Computed values

Within DD-RSH-CAM, P-site I in ordered InAs₀.₂₅P₀.₇₅ (space group P-43m, No. 215) (chemically ordered alloy) is found to have a minimum I–In interatomic distance in charge state +2 of 3.00 Å and an off-center displacement of I (charge state +2) of 0.01 Å.